Computed values

Calculations on Ca2AgAu3Sn4 (P-4m2, No. 115) with r2SCAN meta-GGA yield a CIELAB lightness of 73, a CIELAB red-green coordinate a* of 0.00, a b* of -4 and a C* (CIELAB color) of 4.

Calculations on Sr2InSn3 (Cm, No. 8) with r2SCAN meta-GGA yield a CIELAB lightness of 80, a CIELAB red-green coordinate a* of -1, a b* of -2 and a C* (CIELAB color) of 2.

Calculations on Sc5Mg2RuRh2 (P4/mbm, No. 127) with r2SCAN meta-GGA yield a CIELAB lightness of 78, a CIELAB red-green coordinate a* of 2, a b* of 4 and a C* (CIELAB color) of 5.

Calculations on TiCuGa (P-6m2) with r2SCAN meta-GGA yield a CIELAB lightness of 75, a CIELAB red-green coordinate a* of 1, a b* of 3 and a C* (CIELAB color) of 3.

With r2SCAN meta-GGA, we obtain for Ca2RhGa3 (P63/mmc, No. 194) a CIELAB lightness of 79, a CIELAB red-green coordinate a* of 0.00, a b* of 0.00 and a C* (CIELAB color) of 0.00.

Calculations on BaNi2P4 (Immm) with r2SCAN meta-GGA yield a CIELAB lightness of 70, a CIELAB red-green coordinate a* of 1, a b* of 2 and a C* (CIELAB color) of 2.

Calculations on Ca2Cu3 (Immm, No. 71) with r2SCAN meta-GGA yield a CIELAB lightness of 81, a CIELAB red-green coordinate a* of 3, a b* of 8 and a C* (CIELAB color) of 9.

Calculations on Ca3RhCu (Pmmn, No. 59) with r2SCAN meta-GGA yield a CIELAB lightness of 78, a CIELAB red-green coordinate a* of 0.00, a b* of 2 and a C* (CIELAB color) of 2.